Computed values

C_{B}-Vac_{B} in h-boron nitride (at the measured lattice, charge -1, spin 1/2, about Cs symmetry, nucleus: B with 3 N at 1.39 to 1.50 Å, 1.39 Å from the atom with the most spin) was studied in r²SCAN on HSE06 geometries (remark: in a test radical the isotropic part was over 25% off the all-electron value), where its a_iso(¹¹B) equals 1.45 MHz and its A_dip(¹¹B) (A∥ = A_iso + 2A_dip) equals 5.38 MHz.